First-principles data

Within r2SCAN, LaMg2Si2 (I4/mmm) is found to have a principal EFG component Vzz at the La site of 6.09 ×10²¹ V/m², an EFG asymmetry (La) of 0.00, an unsigned quadrupole coupling constant (QCC) of La of 30.3 MHz, a frequency of the uppermost La NQR line of 6.50 MHz, a principal EFG component Vzz at the Mg site of -0.44 ×10²¹ V/m² and an EFG asymmetry (Mg) of 0.00.

Ca3IrO6 (R-3) was studied in r2SCAN, where its elastic tensor component C15 equals 5.3 GPa.

Within r2SCAN, HfTi2Pd4As4 (Pm) is found to have a mean Hf Bader volume of 13.6 Å3, a mean Ti Bader volume of 10.7 Å3, a mean Pd Bader volume of 18.0 Å3 and a mean As Bader volume of 20.5 Å3.

Within r2SCAN, Cu5Ag (Cmmm) is found to have a ħω_p (intraband, unscreened) of 8.81 eV, a lowest bare plasma energy over all polarisations of 8.71 eV, a −ε1/ε2 at 633 nm of 1.4, an αs (opaque sample) of 19 %, a T_vis of a 10 nm film of 42 % and a spectral width of the hyperbolic regime of 0.00 eV.

Cu2FeO4 (Imma) was studied in HSE06, where its calculated lowest direct bandgap equals 1.66 eV.

CuSnF5 (C2/c) was studied in r2SCAN+SOC, where its bandgap (r2SCAN, SOC included) equals 0.09 eV.

Ca3Y3AgTe8 (R-3m) was studied in r2SCAN+rVV10, where its ΔE_hull equals 98 meV atom⁻¹, its energy of cohesion equals 4.38 eV per atom, its crystal density equals 5.24 g cm⁻³ and its formation energy with SOC equals -1.515 eV per atom.

Ti4VS8 (R-3m) was studied in r2SCAN, where its worst-axis ρ0λ equals 146 ×10⁻¹⁶ Ω m² and its transport spin polarization Pt equals -99 %.